Computed values

An O atom (bonded to 2 Ga and 1 Zn; 3.28 Å from the defect) at an O vacancy (charge +2; the missing O was bonded to 1 Ga and 3 Zn; nearest metals Zn at 2.3 Å, Zn at 2.4 Å, Zn at 2.7 Å, Ga at 3.0 Å and Ga at 3.5 Å) in non-crystalline Ga-Zn oxide of metal composition Ga:Zn = 1:2 was studied in DFT (r2SCAN) (remark: such values missed their lab check; a learned potential made the glass), where its quadrupole coupling C_Q of ¹⁷O equals 4.69 MHz and its field-gradient asymmetry η equals 0.83.
La on Hf's site next to Si on Hf's site in HfSiO4 [I41/amd] (charge -2, spin 1/2, about C1 symmetry, nucleus: O with 1 Si at 1.59 Å and 1 Hf at 2.09 Å, 2.66 Å from the atom with the most spin) was studied in hybrid DFT (HSE06), where its isotropic ¹⁷O hyperfine coupling a equals -80.6 MHz, its axial ¹⁷O hyperfine coupling b (A∥ = a + 2b) equals -6.17 MHz, its quadrupole coupling eQVzz/h of ¹⁷O equals -2.64 MHz, its field-gradient asymmetry η equals 0.44, its net spin on the atom (in its Voronoi cell) equals 0.061 electrons and its net s spin on the atom (in its PAW sphere) equals 0.009 electrons.